Computed values

In the lab, unstrained InN (wurtzite, P63mc) shows a band gap of 0.69 eV (0 K). Calculations on wurtzite InN (space group P63mc) (+3% shear strain between [1-100] and [0001]) with HSE12s yield a calculated band gap of 0.8 eV.
With r2SCAN meta-GGA, we obtain for SrMg2CuGa (space group #107) a calculated band gap of 0.0 eV.
With HSE12s+SOC, we obtain for ZrMo2C (space group #194) a calculated band gap of 0.0 eV.
With WC, we obtain for Ca2Zn2SiGa (space group #187) a calculated band gap of 0.0 eV.
With HSE12s+SOC, we obtain for ScHfN2 (space group #123) a calculated band gap of 0.0 eV.
Calculations on Ra4As3PH4 (space group R3m) with HSE06 hybrid DFT yield a calculated band gap of 1.6 eV.
Calculations on TaNbWMo (space group I4/mmm) with HSE06 hybrid DFT yield a calculated band gap of 0.0 eV.
Calculations on MgRhZn (space group Amm2) (+3% biaxial strain in the (100) plane, other dimensions held) with HSE06 hybrid DFT yield a calculated band gap of 0.0 eV.